{"compound": "AgAsSe2", "space_group": "R3m", "method": "PBEsol", "theoretical band gap [eV]": 0.00, "experimental value": "AgAsSe2 (rocksalt (B1), Fm-3m): band gap 0.9 eV"}
{"compound": "NaGeH3", "space_group": "P21/m", "method": "LDA", "theoretical band gap [eV]": 2.11}
{"compound": "IrPS", "space_group": "P213", "system": "+3.6% uniaxial strain along [001], other dimensions held", "method": "evGW0@r2SCAN", "theoretical band gap [eV]": 2.30}
{"compound": "Li2CrOBr5", "space_group": "Cm", "method": "HSE06", "theoretical band gap [eV]": 2.06}
{"compound": "Li3N", "space_group": "Pm-3m", "method": "DD-r2SCANH", "theoretical band gap [eV]": 2.25, "experimental value": "Li3N (P6/mmm): band gap 2.2 eV (300 K)"}
{"compound": "Ba2RuTlO6", "space_group": "Fm-3m", "system": "on the lattice of Ba2RuAlO6", "method": "HSE06", "theoretical band gap [eV]": 2.46}
{"compound": "HgAg2SiTe4", "space_group": "I-42m", "method": "r2SCAN", "theoretical band gap [eV]": 0.21}
{"compound": "NaGeAs", "space_group": "P6_3mc", "system": "lattice fixed to that of NaGeP", "method": "HSE06", "theoretical band gap [eV]": 1.15}
{"compound": "FePd2Cu", "space_group": "P4/mmm", "system": "uniaxial strain ε = +1.5% along [001]", "method": "HISS", "remark": "doubtful: it relaxed to a cell whose proportions differ from the given one's by over 8%", "theoretical band gap [eV]": 0.00}
{"compound": "Ca3PBr3", "space_group": "Pm-3m", "system": "lattice fixed to that of Ca3AsBr3", "method": "PBEsol", "theoretical band gap [eV]": 1.56}
{"compound": "In3GaSb4", "space_group": "I-42m", "method": "r2SCAN", "remark": "doubtful: the gap is so narrow that the bands may be crossed or inverted", "theoretical band gap [eV]": 0.05}
{"compound": "RbScPH", "space_group": "P6_3mc", "method": "LDA", "theoretical band gap [eV]": 1.87}